Simulation summary

- rock-salt BaO with 2 Mg for Ba in 16 formula units, one quasi-random cell, stress-free: DFT (PBEsol) (remark: not checked against measurements) formation energy with respect to 0.875 rocksalt BaO + 0.125 rocksalt MgO 174.4 meV per formula unit